Simulation summary

According to DFT (r2SCAN), monoclinic Rb2Ga2O(BO3)2 (space group P2_1/c) has a minimum B–O interatomic distance of 1.37 angstrom, a minimum Ga–O interatomic distance of 1.81 angstrom and a minimum Rb–O interatomic distance of 2.73 angstrom.